Task: estimate the r2SCAN+rVV10 with HSE06 band edges result for Y_{Cd} in CdTe (cadmium telluride) (Δμi = 0 for all elements, relative to the elemental phases) (remark: not checked against measurements).
Answer: defect formation energy with EF halfway between the VBM and CBM -1.89 eV and q minimizing the formation energy E_f(q) at EF = Eg/2 above the VBM 1 e

Task: estimate the HSE06 result for P_{i} in C-type lanthanum oxide (Δμi = 0 for all elements, relative to the elemental phases) (remark: a lower state may be missing; an unsure finite-size correction; not checked against measurements).
Answer: defect formation energy with EF halfway between the VBM and CBM 0.01 eV, q minimizing the formation energy E_f(q) at EF = Eg/2 above the VBM 5 e and E_form at the VBM (q = +5) -12.35 eV

Task: estimate the r2SCAN+rVV10 with HSE06 band edges result for Br_{Sb} in Al4Sb3As (P-43m, No. 215) (ordered compound, μi set to the pure elements) (remark: not checked against measurements).
Answer: defect formation energy with EF halfway between the VBM and CBM 0.86 eV and q minimizing the formation energy E_f(q) at EF = Eg/2 above the VBM 2 e

Task: estimate the rev-vdW-DF2 with HSE06 band edges result for P_{Zn} in Zn3MgSe4 (P-43m, No. 215) (ordered compound, μi set to the pure elements) (remark: not checked against measurements).
Answer: defect formation energy with EF halfway between the VBM and CBM 2.99 eV and q minimizing the formation energy E_f(q) at EF = Eg/2 above the VBM 1 e

Q: What does r2SCAN with HSE06 band edges + a polaron self-interaction correction give for Ag on Al's site in Al8SbAs7 (F-43m) (an ordered alloy, on the 16e site with 4 As neighbours at a mean 2.48 Å, with the pure elements as reservoirs) (remark: not checked against measurements)?
A: The defect formation energy with EF halfway between the VBM and CBM is 2.65 eV and the q minimizing the formation energy E_f(q) at EF = Eg/2 above the VBM is -1 e.

Q: What does rev-vdW-DF2 with HSE06 band edges give for Pb_{Cd} in wurtzite cadmium selenide (Δμi = 0 for all elements, relative to the elemental phases) (remark: not checked against measurements)?
A: The defect formation energy with EF halfway between the VBM and CBM is 0.94 eV and the q minimizing the formation energy E_f(q) at EF = Eg/2 above the VBM is 0.00 e.

Q: What does rev-vdW-DF2 with HSE06 band edges give for K on As's site in As2Se3 (C2/m) (on the 4i site with 3 Se neighbours at a mean 2.47 Å, with the pure elements as reservoirs) (remark: not checked against measurements)?
A: The defect formation energy with EF halfway between the VBM and CBM is -1.03 eV and the q minimizing the formation energy E_f(q) at EF = Eg/2 above the VBM is -2 e.

Task: estimate the r2SCAN with HSE06 band edges result for Ir_{Ga} in CuAu-I AlGaAs2 (alloy with ordered site occupancies, growth conditions best suited to forming the defect, μ_Ir − μ_Ir(elemental) = -1.11 eV, μ_Ga − μ_Ga(elemental) = -0.62 eV) (remark: not checked against measurements).
Answer: defect formation energy with EF halfway between the VBM and CBM 3.10 eV